| Formula | Symmetry | Case | Functional | Remark | Result |
|---|---|---|---|---|---|
| monoclinic Sr<sub>2</sub>Hg<sub>2</sub>InGa<sub>5</sub> | C2 | - | PBEsol | - | computed electronic band gap 0.0 eV |
| tetragonal CsKNa<sub>2</sub>Mg<sub>4</sub>As<sub>4</sub> | I4mm | - | TASK | - | computed minimum direct band gap 2.863 eV |
| tetragonal PbGeP<sub>2</sub> | I-42d | - | r2SCAN | - | cell volume per atom 24 Å^3/atom |
| tetragonal FeCoAl<sub>2</sub> | P4/mmm | - | r2SCAN | doubtful: it relaxed to a cell whose proportions differ from the given one's by over 8% | net magnetization 0.5 Bohr magnetons per atom |
| cubic PtCu | Pm-3m | - | r2SCAN | - | computed electronic band gap 0.0 eV |
| SrHfP2O8 | P-3 | - | PBEsol | - | electron band mass 0.65 m_0 |
| trigonal SrCuO<sub>6</sub>I | P-31c | (0001) plane strained biaxially by -3% | r2SCAN | doubtful | energy relative to the unstrained structure 19.35 meV per atom |
| α-CF<sub>4</sub> | - | - | r2SCAN+D3(BJ) | doubtful | directional harmonic mean hole mass ⟨1/m<sub>h</sub>*⟩⁻¹ 8.226 m_0 |
| cubic La<sub>2</sub>AgSi | Fm-3m | - | r2SCAN+rVV10 | - | formation energy from the elements -0.5 eV atom⁻¹ |
| TaW3 | Immm | - | r2SCAN | - | length of lattice vector a 3.200 Å; length of lattice vector b 4.519 Å; lattice constant c 9.065 Å; ρ 18.56 g/cm^3; average nearest-neighbor distance 2.754 Å; minimum distance from W to its nearest neighbors 2.749 Å |
| monoclinic Sr<sub>3</sub>N<sub>2</sub> | C2/m | +1.5% [100] uniaxial strain | r2SCAN | - | length of lattice vector a 16.18 Å; length of lattice vector b 4.040 Å; lattice constant c 10.03 Å; ρ 4.501 g/cm^3; average nearest-neighbor distance 2.563 Å; minimum distance from N to its nearest neighbors 2.511 Å |
| monoclinic C<sub>10</sub>F<sub>4</sub>N<sub>4</sub>S<sub>4</sub> | P2<sub>1</sub>/c | - | rVV10 | - | cell volume per atom 14 Å^3/atom |
| monoclinic CdHfSiO<sub>5</sub> | C2/c | - | HSE06 | - | ρ 6.389 g/cm^3; average nearest-neighbor distance 1.791 Å; length of lattice vector a 7.050 Å; length of lattice vector b 8.656 Å; lattice constant c 7.534 Å; lattice angle β of the conventional cell 115.5 deg |
| Cr2Ir2Co2GaSi | P-4m2 | - | LDA | - | elastic tensor component C<sub>13</sub> 250.8 GPa; elastic tensor component C<sub>33</sub> 287.9 GPa; elastic tensor component C<sub>44</sub> 140.6 GPa; largest on-site spin moment 2.308 μ_B; local orbital moment on the most magnetic species 0.049 μ_B; Poisson's ratio (Voigt–Reuss–Hill average) 0.379 |
| trigonal Sc<sub>3</sub>Au<sub>2</sub>Cu | P-3m1 | - | MACE-MPA-0 (machine-learned potential) | - | elastic tensor component C<sub>44</sub> 35.75 GPa; Poisson's ratio (Voigt–Reuss–Hill average) 0.298; longitudinal sound velocity v<sub>l</sub> (polycrystalline) 3.940 km/s; polycrystalline shear wave velocity 2.114 km/s; θ<sub>D</sub> from the mean sound velocity 263.2 K |
| trigonal AuCu<sub>3</sub>Sn<sub>4</sub> | P-3m1 | +1% [11-20] uniaxial strain | PBEsol | - | computed electronic band gap 0.0 eV |